Calculated properties

According to LAK, BiSc₂Se (R3m, rhombohedral) has a near-Fermi-level density of states (DOS, window half-width ≈ 0.4 eV) of 0.559 states/eV per atom.
According to rev-vdW-DF2, Sb incorporated on the Te sublattice (site 3 of 4) in Mo₃S₄TaTe₄ (Pm, monoclinic) (substitution level 1/8) has a near-Fermi-level density of states (DOS, window half-width ≈ 0.4 eV) of 0.316 states/eV per atom.
According to r²SCAN+rVV10, MnB (Cmcm) has a near-Fermi-level density of states (DOS, window half-width ≈ 0.4 eV) of 0.348 states/eV per atom, a spin polarization P close to the Fermi level of 8.42 % and a largest atomic spin magnetic moment of 2.213 μB.
At the SOGGA11 level, a neutral Ti vacancy (next to 12 Co, 3 Nb and 1 Ti) in Co₈NbTi₃ (Cm, monoclinic) (36-atom supercell) shows a near-Fermi-level density of states (DOS, window half-width ≈ 0.4 eV) of 1.437 states/eV per atom.
At the TM level, a neutral Mo vacancy (next to 1 Al, 10 Mo and 3 Ti) in AlMo₆Ti (C2/m, monoclinic) (24-atom supercell) shows a near-Fermi-level density of states (DOS, window half-width ≈ 0.4 eV) of 0.859 states/eV per atom.
According to PBEsol, a neutral interstitial H atom in Al₄Ge₂La₂Rh (C2/m, monoclinic) (36-atom supercell) has a near-Fermi-level density of states (DOS, window half-width ≈ 0.4 eV) of 0.407 states/eV per atom.
According to SG4, a neutral Hf antisite on the Ag site in AgHfRh₂ (P4/mmm, tetragonal) (32-atom supercell) (remark: doubtful) has a near-Fermi-level density of states (DOS, window half-width ≈ 0.4 eV) of 0.489 states/eV per atom.
At the r2SCAN level, a neutral Ta vacancy (6-fold site) in Ta5MoN6 (P31m) (36-atom cell) shows a near-Fermi-level density of states (DOS, window half-width ≈ 0.4 eV) of 0.170 states/eV per atom.
According to r2SCAN, a neutral Si-on-Co antisite (12-fold site) in Co6ZrSi4 (P-6m2) (33-atom cell) has a near-Fermi-level density of states (DOS, window half-width ≈ 0.4 eV) of 0.573 states/eV per atom.
According to r²SCAN+D3(BJ), a neutral Se antisite on the S site (site 3 of 3) in ordered SnS₀.₇₅Se₀.₂₅Te (P3m1, trigonal) (36-atom supercell) has a near-Fermi-level density of states (DOS, window half-width ≈ 0.4 eV) of 0.248 states/eV per atom.
At the r²SCAN+SOC level, Ta4W3Mo (Pmmm) shows a near-Fermi-level density of states (DOS, window half-width ≈ 0.4 eV) of 0.773 states/eV per atom.
At the PBEsol level, Au₂CuGa₂ (Fmm2, orthorhombic) (remark: doubtful: it relaxed to a cell whose proportions differ from the given one's by over 8%) shows a near-Fermi-level density of states (DOS, window half-width ≈ 0.4 eV) of 0.296 states/eV per atom.